Formula, Symmetry, Method, Remark, Energy of mixing from Tl2SnCl6 and Cs2SnCl6 in the Fm-3m structure [meV/atom]
CsTlSnCl6, F-43m, PET-OMAD-S (machine-learned potential), doubtful: the cell and its end members may not have kept one structure, 5.518